HSE06+D3 gives AlSCl in R3m a calculated smallest direct gap of 5.209 eV and a median energy of the optical transitions of 9.377 eV.

TASK predicts that Al3Ga2In2Sb7 in R3m has an onset of strong absorption (10 per μm) of 2.184 eV, a reflectance at 589 nm of 34.02 %, a refractive index at 589 nm of 3.756, an extinction coefficient at 589 nm of 0.386, a refractive index at 193 nm of 1.154 and an extinction coefficient at 193 nm of 2.545.

r2SCAN+rVV10 gives Ru2N in I41/amd a volume of 11.2 Å³/atom.

r2SCAN+D3(BJ) predicts that AuCl3 in P21/c (at 2 GPa) has a mean electron mass of 1.98 m_e.

TPSS gives VC in P-6m2 a net moment of 0.32 μB/atom.

hybrid DFT (HSE06) gives CuRhMg5 in P4/mmm an elastic constant C33 of 79.21 GPa, an elastic constant C44 of 28.46 GPa, a Poisson's ratio (Hill average) of 0.306, a longitudinal speed of sound in a polycrystal of 5.056 km/s, a transverse speed of sound in a polycrystal of 2.673 km/s and an elastic Debye temperature of 332.4 K.

SG4 gives Mg6BiSbN in F-43m (+2% biaxial strain in the (001) plane) a density of states within about 0.2 eV of the Fermi level of 0.370 states/eV per atom, an energy relative to the unstrained cell of 1.686 meV/atom and a mean in-plane stress, positive in tension of 0.699 GPa.

AM05 predicts that CuMg3Ba4 in P4/mmm has a calculated band gap of 0.00 eV.